DFT results

monoclinic CsRbAu2I2F4 [Cm, #8] was studied in DFT-PBEsol (remark: doubtful), where its average high-frequency dielectric constant equals 3.452 and its mean long-wavelength refractive index equals 1.858.
Within r2SCAN+D3(BJ)-ATM, rhombohedral KBiSe2 [R3m, #160] (3 GPa) is found to have an average high-frequency dielectric constant of 8.204 and a mean long-wavelength refractive index of 2.864.
Within r2SCAN+D3(BJ)-ATM, K3BAs2 [C2/c] is found to have an average high-frequency dielectric constant of 4.335 and a mean long-wavelength refractive index of 2.082.
monoclinic aluminum orthoniobate was studied in r2SCAN+D3(BJ)-ATM, where its average high-frequency dielectric constant equals 3.899 and its mean long-wavelength refractive index equals 1.974.
cubic MgSe (magnesium selenide) [F-43m, #216] (at the lattice parameters of MgPo) was studied in SOGGA11, where its average high-frequency dielectric constant equals 4.300, its mean long-wavelength refractive index equals 2.074 and its birefringence Δn (ne − no) equals 0.000. When unstrained MgSe (rock salt, Fm-3m) is measured, the refractive index is 2.44 (at 589 nm). When unstrained MgSe (rock-salt, Fm-3m) is measured, the electronic permittivity is 5.95.
Within r2SCAN+D3(BJ)-ATM, monoclinic GaAlS2Se [Cm, #8] ((100)-plane biaxial strain: +1%, cell clamped out of plane) is found to have an average high-frequency dielectric constant of 5.219 and a mean long-wavelength refractive index of 2.285.
tetragonal BeZn4S5 [I-4m2, #119] (biaxial ε∥ = -1.2%, (001) plane) was studied in r2SCAN+D3(BJ), where its average high-frequency dielectric constant equals 5.353, its mean long-wavelength refractive index equals 2.314 and its birefringence Δn (ne − no) equals 0.034.
tetragonal BaAu2O2 [I4_1/amd, #141] was studied in DFT-PBEsol, where its average high-frequency dielectric constant equals 6.884 and its mean long-wavelength refractive index equals 2.624.